DFT results

crystal & symmetry & system & theory & result \\
\hline
F$_{7}$LaSn & P2$_{1}$/c, No. 14 & - & HSE06 & computed smallest direct gap 7.83 eV \\
B$_{2}$CdFKO$_{6}$Zn$_{2}$ & P-31c, No. 163 & - & r²SCAN+rVV10 & heat of formation -2.22 eV atom⁻¹ \\
CaPdZn & Pnma, No. 62 & (210) facet & r2SCAN & specific surface energy 0.91 J m⁻² \\
wurtzite ZnTe & P63mc & - & a fit to the RPA's screening (on r²SCAN's bands) & screening parameter μ 1.18 Å⁻¹ \\